First-principles data

Ti4Mn (I4/m) was studied in DFT (PBEsol) (remark: without LO-TO splitting), where its top zone-centre optical mode equals 282 cm-1.
Within HSE06 hybrid DFT, MoNi (P21/m) (remark: without LO-TO splitting) is found to have a top zone-centre optical mode of 279 cm-1.
Within r2SCAN meta-GGA, CuPS3 (P42/mnm) (at 8 GPa) (remark: without LO-TO splitting) is found to have a top zone-centre optical mode of 598 cm-1.
tin dioxide (#82) was studied in r2SCAN meta-GGA (remark: without LO-TO splitting), where its top zone-centre optical mode equals 847 cm-1. When SnO2 (rutile, P42/mnm) is measured, the highest zone-centre phonon is 776 cm⁻¹ (single crystal, B2g, Raman).
Sc3HfZn4 (P4/mmm) was studied in MACE-MPA-0 (machine-learned potential) (remark: without LO-TO splitting), where its top zone-centre optical mode equals 188 cm-1.
Cd1 S2 Se1 Zn2 (#21) was studied in HSE06 hybrid DFT (remark: without LO-TO splitting), where its top zone-centre optical mode equals 318 cm-1.
Pb2CdSn2S5 (R-3m) (+1.5% biaxial strain in the (0001) plane) was studied in r2SCAN meta-GGA (remark: without LO-TO splitting), where its top zone-centre optical mode equals 237 cm-1.
KMgCuSe2 (potassium magnesium copper selenide) (#13) was studied in PET-OMat-S (machine-learned potential) (remark: without LO-TO splitting), where its top zone-centre optical mode equals 319 cm-1.